Simulation summary

* a free-standing (110) film of 5 cation layers cut from monoclinic (P21/c) ZrO2, bare: r²SCAN+rVV10 (remark: not checked against measurements) surface stress along the 5.29 Å cell edge (tensile positive) -0.41 N/m, surface stress σ$_{s}$ perpendicular to the 5.29 Å cell vector (negative if compressive) 4.04 N/m, absolute shear surface stress along the 5.29 Å lattice vector 0.15 N/m